Computed values

LaIr3Si7(0001) (R-3c, rhombohedral), La-terminated, with 3 Si beneath, from the bulk band edges | HSE | CBM depth below vacuum: 2.67 eV